Simulation summary

r²SCAN+rVV10 gives tetragonal P4O4Te2 (I-4, no. 82) a ρ of 3.35 g/cc, a formation energy ΔE_cp relative to the most competing phases of 325 meV/atom and a crystal binding energy relative to isolated atoms of 3.95 eV/atom.
r²SCAN+rVV10 predicts that orthorhombic Cu2Hg2SiSe5 (C2221, no. 20) has a ρ of 6.76 g/cc, a formation energy ΔE_cp relative to the most competing phases of 14 meV/atom, a crystal binding energy relative to isolated atoms of 3.12 eV/atom and a density of states at the Fermi level of 0.00 per eV per atom.